When a Ga atom (bonded to 4 O; 2.83 Å from the defect) at interstitial H (charge -1; as H on metal; nearest metals Zn at 1.8 Å, In at 1.9 Å, In at 2.8 Å, Ga at 2.8 Å and In at 3.1 Å) in amorphous InGaZnO4 of low density (5.24 g/cm³) is calculated with r²SCAN (remark: not checked against measurements; a learned potential made the glass; usually not the lowest form at this charge; without the cell's charged background, about 0.2 eV higher per unit of positive charge; with the core hole its sign may differ), the Ga 1s binding energy shift in the initial-state approximation, relative to the Ga mean in the pristine film is 0.23 eV and the Ga 1s binding energy shift without final-state effects, relative to the same atom in the absence of the defect is 0.10 eV.